Task: estimate the DFT-r2SCAN result for Zr5Ga3O (space group No. 193).
Answer: oxygen 2p occupation number per atom 4.9 and band center ε_2p − E_F of occupied O states -6.49 eV

Q: What does DFT-r2SCAN give for ZnAl2Se3S (space group No. 1)?
A: The m_h* at 2° from [110] is 0.63 m_e, the hole mass 16° off the ab-plane normal is 1.5 m_e and the m_h* at 17° from [1−10] is 6.0 m_e.